Computed values

Crystal & System & Theory & Remark & Arrhenius activation energy of molecular desorption at 400 °C [eV] & log10 of the rate constant for non-dissociative desorption in s⁻¹ at 250 °C & log10 of the rate constant for non-dissociative desorption in s⁻¹ at 400 °C & log10 of the rate constant for non-dissociative desorption in s⁻¹ at 550 °C \\
\hline
a-SiO2 slab with 4.1 surface OH per nm² & MoCl5 adsorbed on a full inhibitor layer of benzotriazole (bound by benzotriazole + OH* → C6H4N3* + H2O; 2.1 per nm²), 1.45 nm² periodic slab model & transition-state theory on optB88-vdW//r²SCAN+rVV10 & not checked against measurements; one patch of a glass that a learned potential made; the slab has a lower form; with estimated vibrations & 1.07 & 7.5 & 9.8 & 11.2 \\